First-principles data

## CoNb [R-3m]
DFT (r2SCAN) results
ΔE_f: -0.07 eV per atom

## MoCrC [P21/c]
DFT (r2SCAN) results
V_zz at the Mo nucleus: -8.82 ×10²¹ V/m²
electric field gradient asymmetry η at the molybdenum nucleus: 0.91
absolute value of eQV_zz/h at the molybdenum nucleus: 4.69 MHz
highest ν_NQR(Mo): 1.26 MHz
V_zz at the Cr nucleus: 2.69 ×10²¹ V/m²
electric field gradient asymmetry η at the chromium nucleus: 0.83

## Al4Co5In [P4/mmm]
DFT (r2SCAN) results
g(E_F): 0.25 per eV per atom

## C4CaCo3O12 [P1]
r2SCAN+U results
mean Bader charge on calcium atoms: 1.67 e
mean Bader charge on cobalt atoms: 1.50 e
mean Bader charge on carbon atoms: 2.39 e
mean Bader charge on oxygen atoms: -1.31 e

## Sr2Pd3AuGa4 [P-4m2]
DFT (r2SCAN) results
palladium 4d occupation number per atom: 9.4
centroid of the occupied Pd 4d PDOS (E_F = 0): -3.32 eV
gold 5d occupation number per atom: 9.6
centroid of the occupied Au 5d PDOS (E_F = 0): -5.17 eV
gallium 4s occupation number per atom: 1.4
centroid of the occupied Ga 4s PDOS (E_F = 0): -6.39 eV

## Ba3O26Si4Ta6 [P-62m]
DFT (r2SCAN) results
Bader volume averaged over Ba sites: 23.0 Å^3
Bader volume averaged over Ta sites: 9.0 Å^3
Bader volume averaged over Si sites: 2.8 Å^3
Bader volume averaged over O sites: 15.3 Å^3

## Tutton salt Rb2Mg(SeO4)2·6H2O
hybrid DFT (HSE06) results
computed band gap E_g: 6.23 eV

## Ba2MnO22Sr6Ti7 [Cmm2]
r2SCAN+U results
ΔE_f: -3.28 eV per atom